AlH(CH3)Cl* → AlHCl* + CH3* on the Al/Cu-terminated θ-CuAl2(101) surface was studied in rev-vdW-DF2 (remark: this method missed its lab check), where its activation energy (Ea) relative to the adsorbed reactant state equals 0.56 eV and its ETS relative to the gas-phase reactant equals -0.90 eV.